Task: estimate the r2SCAN meta-GGA result for V5Mn2Zn3 in Pm.
Answer: D_calc 6.80 g/cm^3, ΔE vs. competing phases 51 meV per atom, atomization energy per atom 3.52 eV atom⁻¹ and N(EF) 0.59 per eV per atom

Q: What does r2SCAN meta-GGA give for Pt4Si in Cmmm?
A: The D_calc is 17.38 g/cm^3, the ΔE vs. competing phases is 13 meV per atom, the atomization energy per atom is 5.95 eV atom⁻¹ and the N(EF) is 0.45 per eV per atom.

Q: What does r2SCAN meta-GGA give for IrSi2 in Fm-3m?
A: The D_calc is 9.02 g/cm^3, the ΔE vs. competing phases is 58 meV per atom, the atomization energy per atom is 6.02 eV atom⁻¹ and the N(EF) is 0.31 per eV per atom.

Q: What does r2SCAN meta-GGA give for CdHf2O5 in Cc?
A: The D_calc is 8.69 g/cm^3, the ΔE vs. competing phases is 56 meV per atom and the atomization energy per atom is 6.61 eV atom⁻¹.

Q: What does r2SCAN meta-GGA give for CuSi2 in P-3m1?
A: The D_calc is 4.05 g/cm^3, the atomization energy per atom is 4.21 eV atom⁻¹ and the N(EF) is 0.199 per eV per atom.

Task: estimate the DFT (PBEsol) result for Sc2WOs4IrB2 in P4/mbm.
Answer: D_calc 15.42 g/cm^3, ΔE vs. competing phases 43 meV per atom and N(EF) 0.42 per eV per atom

Task: estimate the r2SCAN meta-GGA result for Sr2YBiSe5 in C2.
Answer: D_calc 5.21 g/cm^3, ΔE vs. competing phases 69 meV per atom and atomization energy per atom 4.24 eV atom⁻¹

Task: estimate the r2SCAN+U result for AgV2O5 in C2.
Answer: D_calc 4.33 g/cm^3 and ΔE vs. competing phases 89 meV per atom

Task: estimate the r2SCAN meta-GGA result for trimanganese silicide in P6_3/mmc.
Answer: D_calc 6.36 g/cm^3, atomization energy per atom 3.80 eV atom⁻¹ and N(EF) 0.493 per eV per atom
When Mn3Si (cubic, Fm-3m) is measured, the density is 6.6 g/cm³.

Q: What does r2SCAN+rVV10 give for NaMoRe2O6 in P-1?
A: The D_calc is 8.42 g/cm^3, the ΔE vs. competing phases is 52 meV per atom and the atomization energy per atom is 5.85 eV atom⁻¹.

Task: estimate the r2SCAN+U result for CuRu2O6 in Immm.
Answer: D_calc 6.11 g/cm^3 and ΔE vs. competing phases 22 meV per atom

Q: What does r2SCAN meta-GGA give for ScBe3B2 in P6/mmm (no spin)?
A: The D_calc is 2.85 g/cm^3, the atomization energy per atom is 4.73 eV atom⁻¹ and the N(EF) is 0.291 per eV per atom.

Q: What does r2SCAN meta-GGA give for Ta2CoZn in P4/nmm (no spin)?
A: The D_calc is 13.52 g/cm^3, the atomization energy per atom is 5.55 eV atom⁻¹ and the N(EF) is 0.671 per eV per atom.

Q: What does r2SCAN+rVV10 give for bobierrite (Mg3(PO4)2·8H2O)?
A: The D_calc is 2.22 g/cm^3, the ΔE vs. competing phases is -5 meV per atom and the atomization energy per atom is 4.31 eV atom⁻¹.
In experiments on it, the density is 2.195 g/cm³ (bobierrite, synthetic).

Task: estimate the r2SCAN meta-GGA result for CrIrSi2 in P21/c.
Answer: D_calc 9.21 g/cm^3, ΔE vs. competing phases 58 meV per atom, atomization energy per atom 5.47 eV atom⁻¹ and N(EF) 0.20 per eV per atom

Q: What does r2SCAN+rVV10 give for MnNi2Bi in Fm-3m?
A: The D_calc is 10.79 g/cm^3, the ΔE vs. competing phases is 243 meV per atom, the atomization energy per atom is 3.89 eV atom⁻¹ and the N(EF) is 0.48 per eV per atom.

Task: estimate the r2SCAN+rVV10 result for MnTaNb2S6 in P2_1.
Answer: D_calc 5.49 g/cm^3, ΔE vs. competing phases 125 meV per atom, atomization energy per atom 5.58 eV atom⁻¹ and N(EF) 0.06 per eV per atom

Task: estimate the r2SCAN meta-GGA result for La5YGe4 in P4/mmm.
Answer: D_calc 6.60 g/cm^3, ΔE vs. competing phases 304 meV per atom, atomization energy per atom 4.55 eV atom⁻¹ and N(EF) 0.61 per eV per atom

Task: estimate the r2SCAN+D4 result for GaSbPo2 in R-3m.
Answer: D_calc 8.13 g/cm^3, ΔE vs. competing phases 131 meV per atom and N(EF) 0.04 per eV per atom

Task: estimate the r2SCAN meta-GGA result for bismuth sesquioxide in I2_13.
Answer: D_calc 6.67 g/cm^3, ΔE vs. competing phases 257 meV per atom and atomization energy per atom 3.64 eV atom⁻¹
In the lab, Bi2O3 (P21/c) shows a cohesive energy of 1735.6 kJ/mol (298.15 K, enthalpy of atomisation at 298 K). In the lab, Bi2O3 (bismite, P21/c) shows a density of 9 g/cm³.

Task: estimate the r2SCAN meta-GGA result for PaMnAl in Imma.
Answer: D_calc 9.57 g/cm^3, atomization energy per atom 4.62 eV atom⁻¹ and N(EF) 0.946 per eV per atom

Task: estimate the r2SCAN meta-GGA result for HoNiPb in F-43m.
Answer: D_calc 10.76 g/cm^3 and N(EF) 1.25 per eV per atom

Task: estimate the r2SCAN meta-GGA result for BaZr4Si2 in P-1.
Answer: D_calc 5.07 g/cm^3, ΔE vs. competing phases 60 meV per atom, atomization energy per atom 5.53 eV atom⁻¹ and N(EF) 0.53 per eV per atom

Task: estimate the r2SCAN meta-GGA result for TlCa3N3 in P4/mmm.
Answer: D_calc 5.11 g/cm^3, ΔE vs. competing phases 164 meV per atom, atomization energy per atom 3.82 eV atom⁻¹ and N(EF) 0.24 per eV per atom